DFT results

[HSEsol] SrCaSi2P4 (I-4, #82): formation energy = -0.77 eV/atom
[r²SCAN] TaWSb (tantalum tungsten antimonide) (P4/nmm, #129): formation energy = 0.02 eV/atom
[r²SCAN] Li6LaSb3 (R-3m): formation energy = -0.91 eV/atom
[r²SCAN] GdYSc3GaO6(O2)3 (P1, #1): formation energy = -2.84 eV/atom
[HSEsol] HgOS (P63, #173): formation energy = -0.68 eV/atom
[r²SCAN] SrCaFeAlO5 (P212121, #19): formation energy = -2.84 eV/atom
[LDA] Ir3PdSn4 (P21/c): formation energy = -0.32 eV/atom
[r²SCAN] Ta2Co5Ni (Amm2): formation energy = -0.14 eV/atom
[r2SCANh] PbCu16In8B7Se31Cl (P1, #1): formation energy = -0.41 eV/atom
[rev-vdW-DF2] LuTe2 (lutetium telluride) (P-3m1, #164): formation energy = -0.93 eV/atom
[r2SCAN+rVV10] KCr2Te4 (potassium chromium telluride) (Pmmn, #59): formation energy = -0.64 eV/atom
[r²SCAN] La-Pt-Al compound LaPt3Al2 (P6/mmm, #191): formation energy = -1.19 eV/atom